[LAK] Ta6NbSbN8O8 (P1) (remark: doubtful: it includes the strain energy of another functional's geometry): energy of mixing from Ta3NbN4O4 and Ta3SbN4O4 in the Cm structure = 1.239 meV/atom